DFT results

DFT-r2SCAN gives iron interstitial in amorphous HfO<sub>2</sub> (average of the lowest-energy sites of the cells) (remark: not checked against measurements; a learned potential made the glass; charge or spin leaves the guest in some cells) an ε(+/0) − E<sub>v</sub> of 3.48 eV and an acceptor ionization energy (0/-) of 3.86 eV.
DFT-HSE06 predicts that interstitial O in HfO2 (Pca21) (net spin 1 μB at charge -1 and 0 μB at charge -2) (remark: one charge is never the lowest (negative U)) has an ε(-/2-) − E<sub>v</sub> of 1.85 eV and an E<sub>c</sub> − ε(-/2-) of 4.24 eV.
HISS predicts that Rh<sub>Ge</sub> in rutile GeO<sub>2</sub> (P4<sub>2</sub>/mnm) (net spin moment: 2 μB for charge +1, 1 μB for charge 0) (remark: this method missed its lab check) has an ε(+/0) − E<sub>v</sub> of 0.87 eV and a donor ionization energy (+/0) of 4.17 eV.
r2SCAN+rVV10 with HSE06 band edges + a hydrogenic model with r2SCAN's band mass predicts that K<sub>Pb</sub> in galena (PbS) (remark: spin-orbit coupling matters here, and is left out; this method missed its lab check) has an acceptor ionization energy (0/-) of 0.00 eV and an E<sub>c</sub> − ε(0/-) of 0.80 eV.
HISS gives the Mg<sub>Si</sub>–F<sub>i</sub> center in 4H-SiC (at the h site of Si, total magnetic moment 1 μ_B for q = -2 and 0 μ_B for q = -3) (remark: one charge is never the lowest (negative U); the pair isn't bound at some charges; this method missed its lab check) an ε(2-/3-) − E<sub>v</sub> of 2.48 eV and an E<sub>c</sub> − ε(2-/3-) of 1.20 eV.
DD-RSH-CAM + a hydrogenic model with r2SCAN's band mass predicts that H<sub>i</sub> in rhombohedral Bi<sub>2</sub>Se<sub>3</sub> (R-3m) (remark: a lower state may be missing; spin-orbit coupling matters here, and is left out; this method missed its lab check) has an ε(+/0) − E<sub>v</sub> of 0.75 eV and a donor ionization energy (+/0) of 0.00 eV.
DD-r2SCAN gives the As<sub>Si</sub>–Pt<sub>Si</sub> center in diamond cubic Si (net spin moment: 1 μB for charge 0, 2 μB for charge -1) (remark: the spin is unsure) an acceptor ionization energy (0/-) of 0.97 eV and an E<sub>c</sub> − ε(0/-) of 0.18 eV.
DFT-HSE06 predicts that Ta<sub>i</sub> in ordered In<sub>0.5</sub>Al<sub>0.5</sub>P (P-4m2) (remark: a lower state may be missing; spin-orbit coupling matters here, and is left out; less sure for a partly filled d or f shell; this method missed its lab check) has an ε(2+/+) − E<sub>v</sub> of 1.15 eV, an E<sub>c</sub> − ε(2+/+) of 1.12 eV, an ε(+/0) − E<sub>v</sub> of 1.74 eV and a donor ionization energy (+/0) of 0.52 eV.
DFT-r2SCAN gives interstitial O in amorphous InGaZnO4 (at a site where it rests at charge 0 as a peroxide ion, with O bonded to Ga at 1.94 Å, Ga at 2.32 Å, and O bonded to Ga at 1.89 Å, Zn at 2.27 Å, Zn at 2.36 Å) (remark: a learned potential made the glass; not checked against measurements, and a related check on crystals missed; a single hole may be bound too weakly; one site in one model) an ε(-/2-) − E<sub>v</sub> of 0.11 eV.